With r2SCAN+rVV10, we obtain for a shorted ferroelectric capacitor with P4mm PbZr0.5Ti0.5O3(001) meeting the terminal Co plane of CoAl(001) at both interfaces (16 cation planes thick, ending in (Zr,Ti)O2 below and PbO above, ordered alloy, CsCl-type CoAl strained to fit the film, abrupt single-domain model, polarized toward the top interface, at the interface that the polarization points away from) (remark: not checked against measurements) an interfacial Ti–Co contact density (Ti in the film, Co in the electrode) of 12.6 per nm², a d_min(Ti_film–Co_electrode) of 2.89 angstrom, a mean interfacial bond length between film Ti and electrode Co of 2.97 angstrom, an interfacial Zr–Al contact density (Zr in the film, Al in the electrode) of 3.1 per nm², a d_min(Zr_film–Al_electrode) of 3.44 angstrom and a mean interfacial bond length between film Zr and electrode Al of 3.44 angstrom.